First-principles data

formula  symmetry  case  method  result
Zr₄Sr₂₃KO₃₂  Cmmm, orthorhombic  -  r2SCAN0  mean atomic volume 17.3 Å³/atom
NiAs-type ScTe  -  -  r2SCAN  theoretical electronic band gap 0.00 eV
Ti₆Sr₂O₁₁N₂  Cm, monoclinic  -  r2SCAN  formation enthalpy -3.08 eV per atom
Na₃Ti₂Si₂O₁₂P  Cc, monoclinic  -  r2SCAN+rVV10  net magnetization 0.00 μ_B/atom
spinel Ga₂ZnO₄  Fd3̄m, cubic  -  r2SCAN+rVV10  vertical energy gap from the conduction band edge to the next band up 3.58 eV; minimum energy spacing between the highest and second-highest valence bands near the band edge 0.00 eV; hole effective mass in the lightest direction 2.05 m₀; hole effective mass in the heaviest direction 2.05 m₀; depth of the highest opposite-spin valence state below the valence band maximum 0.00 eV; energy separation between the highest and second-highest valence bands at the VBM k-point 0.37 eV
Mg₃Al₄Mo(HPO₄)₄(PO₄)₄·8H₂O  P1, triclinic  -  r2SCAN  density ρ 2.58 g cm⁻³; E_coh 4.84 eV per atom
Nb6RhAu  Pm-3  (321) surface  PBEsol  work function 4.03 eV
CuRh₂  P3̄m1, trigonal  (0001) face  RPA, on RPBE's structures  ΔE_ads of OH at the RPA level -0.41 eV
HgAu₄Pd₇  P1̄, triclinic  -  r2SCAN  modulus of rigidity 44 GPa; modulus of elasticity 121 GPa
TiAuAl2  P4/mmm  -  r2SCAN  mean atomic volume 15.7 Å³/atom
AgCaF₄  I4/mcm, tetragonal  -  r2SCAN  modulus of rigidity 35 GPa; modulus of elasticity 92 GPa
LaCr4Al8  I4/mmm  -  r2SCAN  bulk modulus B0 93 GPa